DFT results

zinc telluride (ZnTe), zinc-site gallium, defects of charge +1 at 1×10²⁰ cm⁻³, 300 K, single-mode relaxation time approximation, no scattering by free electrons or holes / r2SCAN + T-matrix and Boltzmann transport (remark: this method missed its lab check on dopants that give free carriers; the defect's scattering is probably a little low) / upper cutoff frequency for 50% of the cumulative phonon thermal conductivity: 0.98 THz / MFP at the 50% point of the phonon thermal conductivity accumulation function: 370 nm
4H-carborundum, interstitial chromium, 4H, defect charge +1, N_unpaired = 1, free carriers ignored, 1e20 cm^-3 defects, 300 K, RTA solution of the BTE / PBEsol (partly with r2SCAN force constants) + T-matrix and Boltzmann transport (remark: the same calculation in r2SCAN missed its lab check on dopants that give free carriers; the defect's scattering is probably a little low; leaves out scattering by the defect's spin or reorientation) / upper cutoff frequency for 50% of the cumulative phonon thermal conductivity: 3.3 THz / MFP at the 50% point of the phonon thermal conductivity accumulation function: 890 nm
carbon (C) (Fd-3m), interstitial copper, charge state -2, 1 unpaired electron, free-carrier scattering neglected, defect concentration 1 × 10²⁰ cm⁻³, T = 300 K, RTA / r2SCAN + T-matrix and Boltzmann transport (remark: this method missed its lab check on dopants that give free carriers; leaves out scattering by the defect's spin or reorientation) / upper cutoff frequency for 50% of the cumulative phonon thermal conductivity: 6.7 THz / MFP at the 50% point of the phonon thermal conductivity accumulation function: 170 nm
diamond cubic Si (Fd-3m), interstitial Ta, charge +2, 3 unpaired electrons, no free-carrier scattering, 1e20 defects/cm³, 300 K, relaxation-time approximation / r2SCAN + T-matrix and Boltzmann transport (remark: this method missed its lab check on dopants that give free carriers; leaves out scattering by the defect's spin or reorientation) / upper cutoff frequency for 50% of the cumulative phonon thermal conductivity: 1.4 THz / MFP at the 50% point of the phonon thermal conductivity accumulation function: 670 nm